Task: estimate the r2SCAN+rVV10 result for Rb3PrNd2Te6 in C2/m.
Answer: energy spacing of the two uppermost valence bands 0.00 eV

Task: estimate the r²SCAN result for LiInSe2 in R-3m.
Answer: energy spacing of the two uppermost valence bands 0.00 eV